Relaxed structures from a DFT study of a Si vacancy near the interface of Al2O3 on Si(001)

They can include metastable forms and reference structures, such as a clean host or a free molecule. Learned potentials proposed many of the starting structures, and made any amorphous part.

A periodic cell (Al54H4O93Si103, charge -2), relaxed in r2SCAN:
254
Lattice="10.8885 0 0 0 10.8885 0 0.0498 0.3116 31.9149" pbc="T T T"
O 1.486 4.242 0.013
O 4.078 7.079 0.082
Si 8.382 2.566 0.544
Si 0.263 5.279 0.526
Si 5.141 5.9 0.52
Si 6.035 10.419 0.491
Si 7.773 8.751 0.622
Si 10.724 0.427 0.679
Si 2.596 3.18 0.673
Si 3.076 8.241 0.678
Si 6.908 1.314 1.844
Si 1.428 6.946 1.788
Si 6.853 6.949 1.818
Si 1.475 1.534 1.941
Si 9.606 4.135 1.874
Si 9.538 9.673 1.871
Si 4.148 4.317 1.968
Si 4.345 9.652 1.983
Si 5.568 2.821 3.148
Si 2.891 0.137 3.224
Si 8.257 5.571 3.156
Si 0.089 8.296 3.163
Si 8.264 0.116 3.342
Si 0.061 2.833 3.321
Si 2.759 5.644 3.296
Si 5.59 8.243 3.354
Si 6.922 4.189 4.543
Si 1.48 9.645 4.548
Si 4.223 1.506 4.591
Si 1.448 4.225 4.634
Si 9.624 6.931 4.554
Si 9.634 1.467 4.684
Si 4.169 6.927 4.667
Si 6.942 9.611 4.688
Si 2.85 2.854 5.95
Si 5.561 5.531 5.949
Si 0.145 0.093 5.969
Si 5.568 0.125 5.984
Si 8.269 2.862 5.982
Si 0.093 5.589 5.969
Si 2.82 8.307 5.981
Si 8.315 8.26 5.999
Si 1.512 1.47 7.313
Si 4.219 4.182 7.329
Si 9.649 4.212 7.343
Si 1.48 6.927 7.348
Si 6.931 6.891 7.323
Si 4.202 9.644 7.342
Si 9.681 9.627 7.344
Si 6.938 1.477 7.356
Si 2.862 0.122 8.696
Si 8.334 0.114 8.708
Si 0.152 2.831 8.676
Si 5.574 2.837 8.707
Si 2.865 5.542 8.688
Si 8.292 5.561 8.705
Si 0.135 8.286 8.717
Si 5.576 8.259 8.689
Si 6.953 9.626 10.045
Si 4.225 1.468 10.065
Si 9.715 1.477 10.082
Si 1.518 4.17 10.063
Si 6.959 4.184 10.061
Si 4.24 6.871 10.068
Si 9.658 6.923 10.065
Si 1.498 9.658 10.057
Si 5.63 0.134 11.399
Si 8.353 2.858 11.418
Si 0.139 5.543 11.39
Si 2.853 8.261 11.358
Si 8.304 8.275 11.438
Si 0.195 0.132 11.481
Si 2.867 2.794 11.453
Si 5.613 5.501 11.457
Si 1.513 6.885 12.725
Si 4.232 9.626 12.66
Si 7.027 1.486 12.776
Si 4.289 4.074 12.815
Si 9.72 4.2 12.81
Si 6.991 6.867 12.817
Si 9.667 9.66 12.789
Si 1.553 1.472 12.922
Si 2.849 5.452 14.023
Si 5.592 8.319 14.017
Si 0.109 8.236 14.081
Si 8.344 0.147 14.193
Si 5.644 2.684 14.248
Si 0.176 2.916 14.247
Si 8.378 5.536 14.233
Si 3.024 10.935 14.181
Si 4.189 6.903 15.249
Si 1.498 9.595 15.367
Si 6.686 9.873 15.418
Si 4.862 0.77 15.544
Si 9.652 1.573 15.632
Si 1.754 4.084 15.565
Si 6.976 4.159 15.593
Si 9.622 7.056 15.621
Si 0.513 5.751 16.606
Si 5.779 5.894 16.614
Si 2.707 8.057 16.636
Si 0.347 0.219 16.702
Si 7.871 8.316 16.931
Si 8.09 2.709 17.157
O 6.857 7.038 17.16
O 1.61 6.91 17.365
O 1.493 1.097 17.484
H 10.404 10.299 17.632
O 6.914 1.585 17.676
Si 5.067 1.867 17.709
H 5.091 5.368 17.804
O 3.601 8.706 17.794
O 0.134 5.147 18.11
O 8.365 8.895 18.35
O 8.587 3.321 18.58
O 5.127 0.655 18.977
Al 1.503 0.797 19.192
Al 1.229 6.359 19.209
Al 6.966 0.893 19.445
Al 0.473 3.915 19.362
O 1.422 9.998 19.373
Al 3.762 8.348 19.456
O 8.759 0.607 19.639
O 0.334 2.171 19.637
O 2.1 4.708 19.617
O 5.458 7.689 19.634
O 5.084 4.899 19.857
O 7.83 5.538 19.89
O 10.716 7.298 19.932
O 2.306 7.534 20.013
Al 8.613 9.602 19.951
Al 6.186 6.158 20.081
Al 7.777 3.731 20.182
O 6.615 2.377 20.352
Al 0.818 8.78 20.421
Al 4.294 0.321 20.504
O 2.722 1.147 20.465
Al 3.606 4.512 20.545
O 10.533 4.911 20.542
O 6.918 10.213 20.454
Al 9.837 1.576 20.626
Al 9.277 6.38 20.64
O 4.25 9.488 20.715
O 10.119 9.626 20.871
O 8.113 8.034 21.048
Al 5.986 8.772 20.978
O 9.068 3.049 21.305
O 3.957 3.103 21.606
O 6.085 6.622 21.828
O 5.165 0.814 21.962
Al 2.518 2.083 21.956
Al 5.754 2.575 22.042
O 3.295 5.587 22.023
O 10.62 0.944 22.064
O 1.314 3.406 22.142
O 6.883 4.066 22.107
Al 10.412 4.392 22.239
O 1.334 9.238 22.178
O 8.994 5.676 22.339
Al 10.578 10.044 22.542
Al 4.612 6.478 22.743
O 6.123 9.159 22.743
Al 8.226 8.381 22.814
Al 6.629 10.943 22.845
O 7.317 1.668 22.988
Al 8.252 3.118 23.048
Al 2.09 4.753 22.983
Al 7.196 5.593 23.096
O 0.626 5.665 23.104
O 9.98 8.33 23.25
O 8.3 10.171 23.219
O 3.943 7.95 23.33
O 2.018 1.159 23.37
Al 2.408 8.77 23.433
O 10.012 3.14 23.6
Al 0.227 1.702 23.687
O 5.22 2.779 23.939
O 5.407 5.596 24.015
Al 10.861 7.028 24.015
O 7.601 7.181 23.966
Al 4.968 9.218 24.251
O 10.618 10.86 24.285
O 2.874 4.101 24.403
O 7.876 4.357 24.377
O 5.753 10.848 24.516
O 1.448 7.867 24.633
O 3.201 9.907 24.577
Al 4.649 4.226 24.681
Al 8.993 10.476 24.827
Al 5.081 1.457 25.044
Al 2.18 0.497 25.081
O 10.204 6.189 25.416
O 0.974 2.003 25.466
Al 8.816 5.088 25.622
Al 7.333 7.696 25.628
O 3.452 1.625 25.705
O 5.659 8.335 25.679
O 8.48 9.056 25.743
Al 2.259 3.172 25.878
O 8.514 0.622 26.197
Al 1.931 8.418 26.268
O 1.448 10.209 26.412
O 5.855 2.054 26.543
O 4.413 4.353 26.47
O 7.678 6.145 26.472
O 1.802 4.937 26.557
O 9.822 4.249 26.849
O 3.42 7.46 26.795
Al 0.231 5.744 26.95
Al 3.346 5.718 27.077
Al 7.314 1.393 27.176
O 0.745 7.52 27.24
Al 5.157 8.137 27.446
Al 8.185 9.767 27.394
Al 4.683 2.869 27.649
Al 0.388 10.889 27.69
O 2.696 2.911 27.753
O 7.201 8.322 27.769
Al 9.64 2.982 28.011
O 9.918 9.743 27.959
O 7.93 2.653 28.194
Al 7.578 6.615 28.198
O 7.008 10.915 28.223
O 10.582 1.521 28.347
O 5.607 6.549 28.266
O 4.632 9.437 28.42
Al 10.59 8.155 28.527
O 9.396 6.902 28.579
O 0.488 5.228 28.709
O 4.399 1.36 28.767
Al 2.671 1.544 28.945
O 5.564 3.776 28.937
Al 1.876 4.197 28.914
O 3.28 5.289 28.863
O 1.771 10.938 28.9
Al 5.424 10.768 29.133
O 7.926 5.226 29.303
Al 4.971 5.396 29.413
Al 7.241 3.64 29.541
Al 9.78 5.407 29.642
O 9.885 3.513 29.698
O 1.62 2.682 29.91
O 0.529 8.585 29.924
Al 10.825 2.062 30.185
Al 1.409 9.938 30.358
O 5.714 10.939 30.844
O 0.417 0.422 31.026
O 5.539 5.523 31.018
H 8.239 8.697 31.147
O 7.535 3.154 31.157
O 10.293 6.001 31.185
O 2.662 9.592 31.447
H 3.454 2.881 31.494
O 9.796 1.963 31.872

A periodic cell (Al54H4O93Si103, charge -2), relaxed in r2SCAN:
254
Lattice="10.8885 0 0 0 10.8885 0 0.0498 0.3116 31.9149" pbc="T T T"
O 1.45 4.211 0.044
O 4.043 7.064 0.093
Si 8.366 2.559 0.534
Si 0.239 5.267 0.538
Si 5.113 5.889 0.524
Si 6.01 10.41 0.491
Si 7.74 8.734 0.633
Si 10.704 0.425 0.67
Si 2.564 3.155 0.701
Si 3.048 8.231 0.689
Si 6.881 1.31 1.838
Si 1.396 6.936 1.8
Si 6.814 6.938 1.834
Si 9.569 4.128 1.88
Si 9.51 9.667 1.866
Si 1.436 1.517 1.966
Si 4.118 4.306 1.977
Si 4.315 9.644 1.99
Si 2.851 0.116 3.24
Si 5.53 2.804 3.155
Si 8.214 5.555 3.169
Si 0.048 8.283 3.17
Si 8.226 0.103 3.341
Si 0.014 2.82 3.333
Si 2.722 5.628 3.306
Si 5.548 8.231 3.367
Si 4.18 1.492 4.602
Si 1.403 4.212 4.644
Si 6.875 4.173 4.557
Si 9.578 6.919 4.564
Si 1.433 9.627 4.564
Si 9.583 1.452 4.695
Si 4.123 6.914 4.679
Si 6.901 9.601 4.695
Si 0.089 0.075 5.984
Si 5.519 0.106 5.995
Si 2.798 2.835 5.962
Si 8.214 2.841 5.998
Si 5.508 5.513 5.962
Si 0.042 5.571 5.981
Si 8.263 8.244 6.011
Si 2.768 8.286 5.997
Si 1.452 1.455 7.328
Si 4.16 4.167 7.344
Si 6.875 6.875 7.336
Si 6.879 1.458 7.374
Si 9.593 4.194 7.354
Si 1.423 6.908 7.365
Si 4.148 9.625 7.355
Si 9.623 9.608 7.362
Si 2.795 0.097 8.706
Si 8.27 0.093 8.729
Si 0.088 2.812 8.696
Si 5.506 2.815 8.722
Si 2.8 5.519 8.709
Si 8.231 5.54 8.716
Si 5.516 8.237 8.707
Si 0.071 8.26 8.736
Si 4.144 1.449 10.077
Si 9.649 1.455 10.104
Si 1.442 4.156 10.089
Si 6.897 4.16 10.072
Si 4.173 6.85 10.088
Si 9.593 6.893 10.085
Si 1.428 9.637 10.074
Si 6.888 9.604 10.069
Si 5.544 0.114 11.41
Si 8.284 2.837 11.438
Si 0.06 5.519 11.434
Si 2.769 8.229 11.376
Si 2.771 2.759 11.47
Si 5.548 5.47 11.47
Si 8.248 8.252 11.457
Si 0.123 10.992 11.508
Si 4.138 9.605 12.668
Si 6.957 1.451 12.781
Si 4.198 4.043 12.809
Si 6.933 6.837 12.821
Si 1.424 6.878 12.767
Si 9.61 9.624 12.825
Si 9.648 4.156 12.859
Si 1.455 1.452 12.967
Si 2.759 5.412 14.022
Si 5.511 8.282 13.992
Si 5.57 2.674 14.237
Si 0.066 8.254 14.169
Si 2.899 10.879 14.213
Si 8.277 11.01 14.207
Si 0.047 2.844 14.338
Si 8.317 5.526 14.257
Si 4.082 6.903 15.211
Si 4.83 0.686 15.446
Si 6.629 9.808 15.397
Si 1.375 9.668 15.528
Si 1.668 4.056 15.575
Si 6.859 4.164 15.563
Si 9.559 7.036 15.671
Si 9.512 1.468 15.761
Si 0.485 5.749 16.642
Si 5.646 5.891 16.584
Si 2.668 8.079 16.647
Si 0.226 0.218 16.995
Si 7.777 8.27 16.973
Si 7.817 2.676 17.152
O 6.763 6.979 17.172
O 1.593 6.912 17.371
H 10.232 10.047 17.581
Si 4.745 1.167 17.719
O 6.515 1.68 17.75
H 4.916 5.35 17.744
O 3.695 8.632 17.751
O 3.265 1.667 18.105
O 0.156 5.134 18.143
O 8.218 8.885 18.394
O 8.357 3.298 18.537
Al 1.811 0.866 18.943
O 5.162 0.317 19.101
Al 1.26 6.372 19.23
O 1.762 10.009 19.281
Al 0.599 3.927 19.389
Al 3.811 8.378 19.45
Al 6.923 0.882 19.528
O 0.466 2.183 19.538
O 8.727 0.631 19.572
O 2.2 4.743 19.594
O 5.537 7.734 19.591
O 5.181 4.887 19.819
O 7.893 5.559 19.886
O 10.768 7.357 19.905
Al 6.249 6.191 20.019
O 2.362 7.538 19.991
Al 8.644 9.621 19.955
Al 7.721 3.731 20.192
Al 0.944 8.867 20.326
O 6.544 2.36 20.385
Al 9.929 1.565 20.515
Al 3.693 4.53 20.536
O 10.641 4.954 20.545
O 2.713 1.046 20.604
Al 9.346 6.401 20.628
O 10.234 9.725 20.739
O 6.992 10.241 20.651
Al 4.233 11.078 20.663
O 4.292 9.358 20.867
Al 6.059 8.699 21.043
O 8.206 8.057 21.058
O 9.102 3.034 21.206
O 3.992 3.119 21.604
O 6.123 6.684 21.779
O 5.165 0.784 22.028
O 10.644 0.976 22.026
Al 2.541 2.104 21.96
O 3.37 5.614 21.999
Al 5.763 2.557 22.071
O 1.366 3.452 22.11
O 6.931 4.075 22.065
O 1.396 9.28 22.129
Al 10.488 4.42 22.231
O 9.056 5.672 22.319
Al 10.629 10.071 22.476
Al 4.671 6.514 22.735
Al 8.275 8.395 22.83
O 6.223 9.115 22.81
Al 6.708 10.92 22.776
O 7.351 1.672 22.952
Al 8.312 3.109 22.976
Al 2.158 4.784 22.959
Al 7.266 5.588 23.077
O 0.694 5.693 23.102
O 10.046 8.347 23.189
O 8.39 10.191 23.186
O 2.036 1.212 23.388
O 3.986 7.954 23.372
Al 2.46 8.806 23.402
O 10.061 3.153 23.547
Al 0.254 1.706 23.663
O 5.266 2.793 23.932
O 5.481 5.595 23.97
Al 10.913 7.056 23.994
O 7.682 7.16 23.963
O 7.933 4.344 24.339
Al 5.025 9.236 24.264
O 10.674 10.873 24.257
O 2.925 4.131 24.39
O 3.25 9.949 24.548
O 5.832 10.853 24.518
O 1.486 7.914 24.61
Al 4.703 4.246 24.668
Al 9.05 10.49 24.805
Al 5.126 1.453 25.021
Al 2.211 0.519 25.075
O 10.246 6.205 25.392
O 0.997 2.02 25.482
Al 8.857 5.095 25.588
Al 7.381 7.695 25.619
O 3.494 1.646 25.685
O 5.706 8.328 25.677
O 8.527 9.062 25.71
Al 2.297 3.182 25.856
O 8.558 0.621 26.187
Al 1.968 8.432 26.253
O 1.494 10.224 26.406
O 5.892 2.063 26.525
O 4.462 4.378 26.454
O 7.716 6.138 26.457
O 1.837 4.94 26.557
O 9.86 4.261 26.826
O 3.456 7.471 26.779
Al 0.261 5.755 26.935
Al 3.383 5.731 27.06
Al 7.35 1.398 27.155
O 0.783 7.529 27.223
Al 5.199 8.142 27.435
Al 8.226 9.781 27.364
Al 4.72 2.877 27.628
O 2.746 2.92 27.735
O 7.253 8.328 27.743
Al 0.424 10.906 27.674
O 9.957 9.753 27.933
Al 9.675 2.993 27.989
O 7.965 2.664 28.168
Al 7.615 6.619 28.182
O 7.045 10.923 28.208
O 10.61 1.531 28.337
O 5.651 6.562 28.266
O 4.672 9.442 28.406
Al 10.621 8.165 28.505
O 9.433 6.904 28.56
O 0.515 5.235 28.697
O 4.436 1.367 28.753
O 3.314 5.302 28.844
Al 2.707 1.557 28.932
O 5.598 3.786 28.92
Al 1.91 4.208 28.869
O 1.799 10.954 28.901
Al 5.458 10.775 29.118
O 7.954 5.236 29.297
Al 5.002 5.404 29.402
Al 7.276 3.645 29.518
Al 9.808 5.414 29.63
O 9.904 3.52 29.684
O 1.647 2.7 29.882
O 0.542 8.599 29.912
Al 10.852 2.077 30.169
Al 1.418 9.953 30.352
O 5.712 10.928 30.839
O 0.425 0.438 31.022
O 5.529 5.526 31.023
O 7.535 3.15 31.139
O 10.294 5.999 31.184
H 8.2 8.669 31.159
H 3.419 2.838 31.53
O 2.646 9.591 31.463
O 9.786 1.965 31.866

A periodic cell (Al54H4O93Si103, charge -2), relaxed in r2SCAN:
254
Lattice="10.8885 0 0 0 10.8885 0 0.0498 0.3116 31.9149" pbc="T T T"
O 1.419 4.19 0.06
O 4.021 7.048 0.097
Si 8.353 2.559 0.541
Si 5.101 5.884 0.534
Si 5.991 10.388 0.497
Si 0.221 5.261 0.552
Si 7.716 8.709 0.631
Si 10.687 0.426 0.667
Si 2.539 3.135 0.706
Si 3.035 8.216 0.706
Si 6.864 1.291 1.827
Si 1.381 6.918 1.807
Si 6.794 6.922 1.849
Si 9.492 9.649 1.847
Si 9.55 4.117 1.891
Si 1.416 1.498 1.976
Si 4.101 4.284 1.968
Si 4.303 9.621 2.008
Si 5.505 2.773 3.143
Si 2.824 0.085 3.244
Si 8.184 5.529 3.178
Si 0.019 8.258 3.162
Si 8.202 0.075 3.326
Si 10.878 2.795 3.338
Si 2.7 5.597 3.301
Si 5.525 8.202 3.384
Si 4.157 1.463 4.596
Si 6.843 4.132 4.551
Si 1.382 4.183 4.642
Si 9.555 6.893 4.561
Si 1.403 9.591 4.559
Si 9.555 1.417 4.686
Si 4.095 6.872 4.681
Si 6.883 9.577 4.693
Si 5.49 0.073 5.989
Si 2.771 2.798 5.955
Si 8.182 2.797 5.986
Si 0.013 5.536 5.975
Si 5.469 5.457 5.958
Si 2.731 8.24 5.99
Si 8.236 8.213 6.005
Si 0.051 10.918 5.973
Si 1.419 1.408 7.3
Si 9.559 4.15 7.337
Si 6.841 6.828 7.303
Si 4.115 9.58 7.335
Si 6.852 1.418 7.37
Si 4.126 4.113 7.357
Si 1.389 6.865 7.365
Si 9.592 9.567 7.368
Si 0.052 2.754 8.664
Si 5.479 2.753 8.732
Si 2.758 5.471 8.713
Si 8.189 5.499 8.684
Si 0.033 8.208 8.742
Si 5.476 8.174 8.671
Si 2.748 10.931 8.676
Si 8.226 10.931 8.729
Si 6.844 9.516 10.041
Si 4.113 1.348 10.054
Si 9.62 1.408 10.085
Si 1.395 4.083 10.067
Si 6.86 4.139 10.055
Si 4.145 6.808 10.077
Si 9.539 6.833 10.073
Si 1.401 9.586 10.068
Si 2.765 2.695 11.415
Si 8.252 2.81 11.393
Si 10.874 5.431 11.403
Si 2.743 8.179 11.374
Si 5.456 10.836 11.392
Si 5.515 5.445 11.471
Si 8.187 8.181 11.454
Si 0.08 10.93 11.491
Si 6.864 1.381 12.598
Si 1.368 6.8 12.687
Si 4.153 4.003 12.766
Si 4.091 9.46 12.789
Si 9.55 9.558 12.805
Si 1.457 1.393 12.89
Si 9.566 4.125 12.881
Si 6.867 6.816 12.873
Si 2.692 5.365 13.962
Si 8.174 0.139 14.052
Si 5.558 2.587 14.091
Si 0.022 8.119 14.095
Si 0.113 2.816 14.225
Si 5.414 8.096 14.21
Si 2.859 10.866 14.227
Si 8.2 5.477 14.318
Si 6.484 9.926 15.309
Si 4.065 6.477 15.437
Si 1.406 9.453 15.443
Si 4.736 0.809 15.472
Si 9.552 1.465 15.492
Si 6.821 3.944 15.534
Si 1.682 4 15.539
Si 9.603 6.903 15.692
Si 10.51 10.512 16.549
O 7.28 9.311 16.62
Si 4.906 4.526 16.746
Si 0.505 5.649 16.719
Si 2.651 7.869 16.682
Si 8.069 2.583 17.026
Si 8.822 8.853 16.988
O 7.161 1.329 17.522
O 1.52 6.842 17.45
Si 4.25 1.827 17.596
H 5.524 5.341 17.818
O 3.588 8.592 17.763
H 10.868 11.015 17.898
O 2.681 1.613 17.953
O 0.182 4.999 18.208
O 8.502 3.407 18.366
O 8.828 8.713 18.592
O 5.017 1.04 18.913
Al 1.747 0.794 19.192
Al 6.993 1.026 19.25
Al 0.868 3.778 19.303
O 1.553 9.983 19.295
O 2.45 4.592 19.426
Al 3.745 8.342 19.447
O 0.481 2.088 19.513
Al 1.171 6.202 19.512
O 5.468 7.682 19.617
O 8.822 0.722 19.683
O 7.912 5.693 19.803
O 5.293 4.813 19.905
Al 7.864 3.832 19.991
Al 8.694 9.802 19.964
Al 6.231 6.189 20.073
O 10.718 7.305 20.056
O 2.309 7.501 20.069
O 6.886 10.27 20.097
O 6.749 2.457 20.283
Al 0.877 8.819 20.398
Al 4.406 0.391 20.461
Al 3.782 4.474 20.547
O 2.786 1.051 20.634
Al 9.959 1.689 20.575
O 0.358 4.869 20.618
Al 9.106 6.788 20.608
O 4.327 9.555 20.602
Al 6.06 8.883 20.862
O 10.208 9.714 20.878
O 9.228 3.265 21.114
O 8.07 8.249 21.091
O 4.123 3.082 21.597
O 6.152 6.651 21.815
O 5.308 0.859 21.909
O 10.701 1.054 22.033
Al 5.917 2.63 21.959
O 3.364 5.554 22
Al 2.78 2.003 22.086
O 6.993 4.146 22.086
Al 10.417 4.585 22.128
O 9.081 5.848 22.174
O 1.414 9.281 22.155
O 1.513 3.217 22.412
Al 10.71 10.154 22.534
Al 4.657 6.516 22.707
O 6.207 9.261 22.672
O 7.41 1.771 22.927
Al 8.224 8.54 22.875
Al 6.681 11.05 22.92
Al 8.337 3.226 22.988
Al 2.14 4.753 23.001
O 0.687 5.698 23.119
Al 7.236 5.679 23.074
O 4.009 8.025 23.249
O 10.008 8.427 23.24
O 8.329 10.302 23.29
O 2.19 1.002 23.39
Al 2.456 8.812 23.434
Al 0.433 1.934 23.53
O 10.071 3.292 23.458
O 5.292 2.823 23.967
O 5.471 5.667 23.998
Al 10.898 7.096 23.982
O 7.664 7.255 23.957
Al 5.015 9.248 24.241
O 7.975 4.473 24.322
O 10.748 10.937 24.254
O 2.979 4.226 24.448
O 5.737 10.908 24.5
O 1.488 7.9 24.607
Al 4.75 4.291 24.695
O 3.221 9.816 24.741
Al 9.145 10.548 24.846
Al 2.159 0.522 25.107
Al 5.083 1.512 25.071
O 1.038 2.15 25.338
O 10.257 6.266 25.407
Al 8.886 5.154 25.612
Al 7.417 7.758 25.638
O 5.735 8.381 25.646
O 3.462 1.651 25.723
O 8.58 9.113 25.738
Al 2.332 3.237 25.862
O 8.576 0.666 26.215
Al 2.034 8.516 26.21
O 1.444 10.293 26.442
O 4.499 4.406 26.487
O 7.729 6.187 26.461
O 5.888 2.075 26.563
O 1.857 4.976 26.602
O 9.881 4.304 26.833
O 3.496 7.5 26.764
Al 0.292 5.829 26.942
Al 3.415 5.769 27.069
Al 7.363 1.434 27.183
O 0.833 7.601 27.214
Al 5.208 8.181 27.412
Al 8.242 9.824 27.385
Al 4.733 2.916 27.665
O 2.757 2.952 27.742
O 7.254 8.368 27.72
Al 0.42 10.925 27.75
Al 9.686 3.04 27.997
O 9.952 9.789 27.991
O 7.975 2.715 28.174
Al 7.624 6.663 28.186
O 7.06 10.959 28.236
O 10.625 1.577 28.342
O 5.664 6.608 28.274
O 4.677 9.492 28.367
Al 10.655 8.196 28.504
O 9.449 6.95 28.551
O 0.522 5.299 28.709
O 4.443 1.41 28.787
Al 1.915 4.258 28.846
O 5.614 3.829 28.94
O 3.33 5.342 28.853
O 1.819 10.988 28.935
Al 2.713 1.6 28.953
Al 5.457 10.805 29.123
O 7.966 5.284 29.303
Al 5.016 5.447 29.412
Al 7.291 3.692 29.532
Al 9.818 5.46 29.635
O 9.911 3.565 29.691
O 1.644 2.752 29.875
O 0.568 8.624 29.917
Al 10.858 2.124 30.187
Al 1.433 9.977 30.377
O 5.688 10.909 30.846
O 0.428 0.466 31.023
O 5.55 5.547 31.03
O 7.534 3.172 31.144
O 10.286 6.023 31.201
H 8.159 8.633 31.155
H 3.385 2.804 31.536
O 2.644 9.599 31.497
O 9.776 1.975 31.864
